Calculated properties

| Compound | Case | Theory | Remark | Surface stress along the 7.18 Å cell edge (tensile positive) [N/m] | Surface stress τ transverse to the 7.18 Å unit-cell edge (τ > 0 tensile) [N/m] | Magnitude of the surface shear stress along the 7.18 Å cell edge [N/m] |
|---|---|---|---|---|---|---|
| unsupported (111) nanosheet comprising 8 cationic layers of c-ZrO₂ (Fm-3m) | no adsorbates, symmetry imposed | r²SCAN+rVV10 | not checked against measurements; keeps its phase only while its symmetry is held | 5.49 | 5.49 | 0.00 |